Computed values

According to PBEsol on r2SCAN+rVV10 geometries, an unsupported 4-cation-layer (111) slab cleaved from ferroelectric o-ZrO₂ (Pca21) (polarized along c, with OH⁻ and H⁺ bound to the positive and negative surfaces respectively, each at a coverage of 1 per 46 Å²) (remark: not checked against measurements) has a surface energy (mean of both faces, relative to the crystal and free H2O at 0 K) of 0.93 J/m², an energy relative to the bulk monoclinic (P21/c) phase and free H2O at 0 K of 384.7 meV per cation, an energy of the crystal that it was cut from relative to the bulk monoclinic (P21/c) phase of 52.3 meV per cation and an energy change from the bare film (per pair of charges put on the faces, taking up H2O, negative if favorable) of -1.888 eV. According to one-shot HSE06 on r2SCAN+rVV10 orbitals and geometries, an M-phase (P21/c) HfO₂ (010) film with 6 layers of metal ions and vacuum on both sides (under +3% biaxial strain, clean surfaces) (remark: not checked against measurements) has a surface energy (mean of both faces, relative to the equally strained crystal) of 1.65 J/m², an energy relative to the bulk monoclinic (P21/c) phase without strain of 521.4 meV per cation and an energy of the equally strained crystal that it was cut from relative to the bulk monoclinic (P21/c) phase without strain of 40.8 meV per cation. At the r2SCAN+rVV10 level, an unsupported 6-cation-layer Hf₀.₅Zr₀.₅O₂ (001) slab cleaved from the tetragonal P42/nmc phase (Miller indices referred to a 3.6 × 3.6 × 5.2 Å cell, alternating Hf and Zr planes, clean surface) (remark: not checked against measurements) shows a surface energy (mean of both faces) of 1.70 J/m², an energy relative to the bulk monoclinic (P21/c) phase of 548.5 meV per cation, an energy of the crystal that it was cut from relative to the bulk monoclinic (P21/c) phase of 94.5 meV per cation and a magnitude of the difference between its faces' vacuum levels of 0.00 eV.